Zn cluster with 5 atoms on Ir(111) (most stable flat-lying geometry) was studied in r2SCAN+rVV10, where its shortest Zn-Zn distance within the cluster equals 2.63 Å, its shortest distance to a surface Ir atom equals 2.54 Å, its net Bader charge on the cluster equals 1.55 e, its net Hirshfeld spin moment on the cluster equals 0.0 μB and its adhesion energy against the free cluster frozen in this shape (positive if bound) equals 10.24 eV.
An O atom (neighbours Ga at 1.86 Å (which has 4 O), In at 2.08 Å (5 O), In at 2.17 Å (6 O)) in a-InGaZnO<sub>4</sub> cooled at a rate of 3 × 10¹² K/s (quenched, defect-free, sample ID 8, 1 eV broadening applied, energy calibrant: measured ZnO peak) was studied in LAK with a full core hole on r2SCAN geometries (remark: such values missed their lab check; a learned potential made the glass), where its onset of the O K-edge absorption (where the cross-section reaches 0.25 Mb) equals 531.90 eV, its centroid of the O K-edge absorption (over 528 to 548 eV) equals 538.29 eV, its peak energy of the O K-edge absorption (1st of 2 peaks) equals 533.7 eV and its peak energy of the O K-edge absorption (2nd of 2 peaks) equals 537.2 eV.
Within ωB97X-D3(BJ), gaseous Cr(CO)5(SMe2) (name: pentacarbonyl(dimethyl sulfide)chromium) is found to have a Hirshfeld charge on the Cr atom of 0.16 e, a least positive Hirshfeld charge on one carbonyl ligand of -0.11 e, a most positive Hirshfeld charge on one carbonyl ligand of -0.05 e and a Hirshfeld charge on the dimethyl sulfide ligand of 0.23 e.
AlH(CH<sub>3</sub>)<sub>2</sub>(ads) on Al<sub>3</sub>Ti(110) (Al-term., 8.6 CH<sub>3</sub>/nm² preadsorbed) (simulation cell of 1.4 nm² in the surface plane) was studied in r2SCAN+rVV10//rev-vdW-DF2 (remark: the same calculation in rev-vdW-DF2 missed its lab check on clean surfaces; an adsorbed state may be short-lived; the layer has a lower arrangement that the search missed; the layer is metastable), where its adsorption energy (negative if bound) equals -0.57 eV.
Within harmonic transition-state theory on optB88-vdW//rev-vdW-DF2, the reaction Mo((CH3)3CN)2(N(CH3)2)2* + O* → Mo((CH3)3CN)2(CH3NCH2)(N(CH3)2)* + OH* on Mo(321) precovered with 7.8 O per nm² (simulation cell of 1.67 nm² in the surface plane) (remark: the same calculation in rev-vdW-DF2 missed its lab check on clean surfaces' barriers; the layer rearranges into a higher form than its reference, and a lower one may exist; it may split as it lands; may be too fast, as any rise to the separated fragments isn't counted) is found to have a log10 of the forward rate constant in s⁻¹ (200 °C, per site at unit coverages) of -6.6, a log10 of the forward rate constant in s⁻¹ (300 °C, per site at unit coverages) of -3.2 and a log10 of the forward rate constant in s⁻¹ (400 °C, per site at unit coverages) of -0.7.
Within RPBE//rev-vdW-DF2, the reaction Hf(CH3)2Cp2(g) + SiHCl3(g) + 8 H2(g) → HfSi(s) + 9/2 C2H4(g) + 3 CH4(g) + 3 HCl(g) (remark: this method missed its lab check, putting depositions too far uphill) is found to have an electronic reaction energy of -1.19 eV, a reaction free energy with each gas at 1 bar (200 °C) of -1.35 eV, a reaction free energy with each gas at 1 bar (300 °C) of -1.58 eV and a reaction free energy with each gas at 1 bar (400 °C) of -1.78 eV.
The point defect Ag<sub>Al</sub> in alpha-aluminium oxide (spin-polarized, total moment 1 μB at charge state -1 and 0 μB at charge state -2) was studied in DFT (r2SCAN) (remark: this method missed its lab check), where its transition level above valence band (-1/-2) equals 3.12 eV and its transition level below conduction band (-1/-2) equals 4.03 eV.
Within transition-state theory on rev-vdW-DF2 with r2SCAN+rVV10's prefactor, a single tin adatom on the (111) surface of TiN with a full monolayer of oxygen where the next nitrogen layer would be (remark: the same calculation in r2SCAN+rVV10 missed its lab check on barriers; an idealized termination) is found to have a rate per path of hopping in the easiest direction (25 °C) of 5e+07 s⁻¹, a rate per path of hopping in the easiest direction (100 °C) of 4.5e+08 s⁻¹, a rate per path of hopping in the easiest direction (250 °C) of 5.4e+09 s⁻¹ and a rate per path of hopping in the easiest direction (400 °C) of 2.1e+10 s⁻¹.
Within LAK on r2SCAN geometries, an O atom (bonded to 2 In and 1 Zn; to 3 In and 1 Zn without the defect; 3.00 Å from the defect) at interstitial H (charge +1; as a hydroxyl; nearest metals In at 2.6 Å, In at 2.6 Å, Zn at 2.7 Å, In at 2.8 Å and In at 3.3 Å) in amorphous multicomponent oxide with In, Ga and Zn cations in a mole ratio of 10:1:1 (remark: such values missed their lab check; a learned potential made the glass) is found to have a quadrupole coupling C_Q of ¹⁷O of 4.17 MHz.
Within BEEF-vdW on rev-vdW-DF2 geometries, an ordered monolayer of the carboxylic acid C13H10O2 (R-COOH → RCOO* + ½ H2, R = biphenyl-4-yl) on bare Al(111) (4.15 molecules per nm², 2 per cell) (remark: not checked against measurements) is found to have a work function of the uncoated surface of 4.28 eV.
AlN with dual cation substitution by Mg (16.7%) and Si (16.7%) in the layered-hexagonal (h-BN-type) phase, layers held planar (epitaxial constraint: wurtzite-phase (0001), biaxial strain 0%, single quasirandom configuration, Al<sub>32</sub>Mg<sub>8</sub>Si<sub>8</sub>N<sub>48</sub>) was studied in r2SCAN+rVV10, where its effective coordination number of N equals 3.4 and its mean bond length of N equals 1.813 Å.
An O atom (bonded to 4 In; to 4 In and 1 Zn without the defect; 3.13 Å from the defect) at interstitial H (charge -1; as H on metal; nearest metals In at 1.8 Å, Zn at 2.2 Å, Zn at 2.5 Å, In at 2.7 Å and In at 3.0 Å) in a-InZnO (In:Zn = 2:1) was studied in DFT (r2SCAN) (remark: not checked against measurements; a learned potential made the glass; usually not the lowest form at this charge; includes a lasting rearrangement of the glass; without the cell's charged background, about 0.2 eV higher per unit of positive charge; with the core hole its sign may differ), where its initial-state O 1s binding-energy shift (relative to its element's mean in the defect-free film) equals -0.17 eV and its initial-state O 1s binding-energy shift (relative to the same atom without the defect) equals -0.07 eV.
The reaction CdI* + F* + SiI4(g) → CdI2* + SiFI3(g) at a top Cd atom (originally bonded to 7 F) on CdF<sub>2</sub>(111) surface (lateral cell area of 1.50 nm²) was studied in r2SCAN+rVV10 (remark: not checked against measurements; a state may be metastable), where its reaction energy of the ligand's uptake equals -1.63 eV.
a bilayer of BiTeI (I-Bi-Te from the bottom) on BiTeI (Te-Bi-I from the bottom) sliding from AbC AcB to AbC BaC stacking (sites lettered from the bottom, anions in capitals) was studied in HSE06-D3(BJ) on r2SCAN+rVV10 geometries (remark: not checked against measurements), where its change in the electrostatic potential step (vacuum above minus below) equals -7.6 mV and its switchable 2D polarization (half the magnitude of the change in the vertical dipole per area) equals 0.034 pC/m.
an O vacancy in amorphous In-Sn-Zn oxide (In:Sn:Zn = 4:1:1) (Fermi level at the conduction band minimum, against ½O2) was studied in hybrid DFT (HSE06) (remark: a learned potential made the glass; not checked against measurements; some of its traps are shallow in r2SCAN, and may ionise in a larger cell; at some sites another trap is over 1 eV lower), where its standard deviation over sites of the formation energy (charge 0) equals 0.56 eV.
cleavage of Al-N in Al(OH)<sub>2</sub>(H<sub>2</sub>O)-NHAl(OH)<sub>2</sub>(H<sub>2</sub>O) by HOOC-COOH in water, Al(OH)<sub>2</sub>(H<sub>2</sub>O)-NHAl(OH)<sub>2</sub>(H<sub>2</sub>O) being a cluster model of AlN (pathway with the entering group first bound to the metal, at 1 M etchant with 3 more explicit waters) was studied in LC-ωPBE-D3(BJ)/SMD//B3LYP-D4 (remark: this method missed its lab check; the metal has fewer neighbors than in many solids, so may react far more easily than its film; the metal may hold too few waters; ωB97M-V's barriers on metals are below measured ones; forms with a further bridge, which can be much lower, were left out), where its Gibbs energy barrier at 25 °C (largest rise from the reactants or any minimum reached first) equals 76.9 kJ/mol and its log10 of the Eyring rate per bond in s⁻¹ (25 °C, 1 mol/L of etchant) equals -0.7.